ThSi2-type YSi2 (I41/amd), (107) surface by DFT (r2SCAN) => electron work function 3.89 eV [experimental value: YSi2 (phase not stated): work function = 3.48 eV (thermionic emission)]
V3In2C (No. 213), bands: pbesol by PBEsol+Gutzwiller => mass enhancement in the Gutzwiller approximation 1.15, γ per f.u. (Gutzwiller) 11.3 mJ/(mol K²), single-component local moment m_rms of the most magnetic site within the Gutzwiller approximation (GA) 1.77 Bohr magnetons